{"compound": "CuBiHfS4", "space_group": "Imma", "method": "r2SCAN+rVV10", "formation energy per atom [eV atom⁻¹]": -1.03}
{"compound": "tetragonal ZrAgCu", "space_group": "I4mm", "method": "WC", "formation energy per atom [eV atom⁻¹]": -0.06}
{"compound": "rhombohedral Ta2Ti3Ge", "space_group": "R-3m", "method": "HSE06 hybrid DFT", "formation energy per atom [eV atom⁻¹]": -0.11}
{"compound": "TaWAs2", "space_group": "Imm2", "method": "HSE06 hybrid DFT", "remark": "doubtful: it includes the strain energy of another functional's geometry", "formation energy per atom [eV atom⁻¹]": -0.32}
{"compound": "rhombohedral YCd2BiO6", "space_group": "R3", "method": "AM05", "remark": "doubtful: it includes the strain energy of another functional's geometry", "formation energy per atom [eV atom⁻¹]": -1.59}
{"compound": "Zr3V2CN4", "space_group": "P3m1", "method": "DFT (PBEsol)", "formation energy per atom [eV atom⁻¹]": -1.06}
{"compound": "Ag2HgSiSeTe3", "space_group": "Cm", "method": "DFT-LDA", "formation energy per atom [eV atom⁻¹]": -0.08}
{"compound": "CsRbMgSe2", "space_group": "I-4m2", "method": "r2SCAN meta-GGA", "formation energy per atom [eV atom⁻¹]": -0.99}